DFT results

r2SCAN-D4//ωB97X-D3(BJ) predicts that the gas-phase dissociative ionization e⁻ + TaPhF4 → TaF4 + Ph⁺ + 2 e⁻ (remark: not checked against measurements) has a thermochemical threshold at 0 K of 11.61 eV.
GGA-PBEsol predicts that Si randomly substituted for W in WSi2 (tungsten silicide) in I4/mmm, #139 (3.2 per 100 lattice sites, or 10% of the W sites) has a shortest W–W distance of 3.08 angstrom, a d_min(W–Si) of 2.53 angstrom and a shortest Si–Si distance of 2.35 angstrom.
optB88-vdW//r2SCAN+rVV10 gives chlorotrimethylsilane adsorbed on amorphous Si3N4 surface with 4.3 NH2 nm⁻² and 4.3 NH nm⁻² (1.16 nm² cell) (remark: not checked against measurements; one patch of a glass that a learned potential made; the slab has a lower form) an adsorption energy of the intact molecule, negative when bound of -0.67 eV.
r2SCAN ΔSCF on r2SCAN+rVV10 geometries predicts that a C atom (in C6H20GeHfN3O3; bonded to 3 H and N; one of 6 alike) of the adsorbed product of the step Ge-O-H* + Hf(NMe2)4 → Ge-O-Hf(NMe2)3* + HNMe2 (earlier: GeCl4 binds at O-H and loses Cl as HCl, then H2O replaces the grafted group's Cl with OH, releasing HCl (three times)) on α-cristobalite SiO2(101) with 4.9 single silanols per nm² (coverage 0.61 per nm²) (remark: not checked against measurements; the product may have lower forms) has a C 1s XPS peak shift in binding energy, with C bonded to 3 H and one N in vapor-phase Hf(NMe2)4 set to zero of -0.38 eV, an initial-state contribution to the C 1s core-level shift relative to C bonded to 3 H and N in gas-phase Hf(NMe2)4 of 0.17 eV and a screening component of ΔE_B(C 1s) vs. C bound to 3 H and N in TDMAH vapor of -0.55 eV.
HSE06-D3(BJ)//r2SCAN+rVV10 gives the reaction N-H* + PH2(tBu) → N-PH(tBu)* + H2 (PH2(tBu) = (tert-butyl)phosphine) on a-Si2N2O surface with 1.7 NH2 nm⁻², 3.4 OH nm⁻² and 3.4 NH nm⁻² (1.18 nm² cell) (remark: r2SCAN+rVV10 missed its lab check on barriers; its edge-sharing tetrahedra may be unusually reactive; one patch of a glass that a learned potential made; the slab has a lower form) a reaction barrier from the adsorbed state of 2.41 eV and a transition-state energy relative to the separated reactants of 1.78 eV.
RPBE on r2SCAN geometries predicts that an iron dopant on a silicon site (Fe_Si) in NiSi (nickel monosilicide) in Pnma, #62 (remark: not checked against measurements) has a Fe impurity formation energy, referenced to bulk Fe and bulk Si of 1.55 eV.
HSE06//r2SCAN+rVV10 predicts that the removal of one surface atom as HfF4(g) on amorphous HfO2 with F (rearranged, 3.3 O replaced per nm², 2 F added per O removed) (1.20 nm² cell) (remark: not checked against measurements; a rebuilt layer, which a real surface needn't reach; an upper bound; one patch of a glass that a learned potential made; the slab may be too thin) has an E_removal (easiest site found, any ligands from the surface) of 2.16 eV.
LAK on r2SCAN geometries predicts that an O atom (bonded to 3 In at 2.04 to 2.17 Å) in amorphous indium gallium zinc oxide with an atomic ratio of In:Ga:Zn = 10:1:1 (defect-free, quenched sample 4) (remark: such values missed their lab check; a learned potential made the glass) has a ¹⁷O quadrupolar coupling constant C_Q of 4.78 MHz.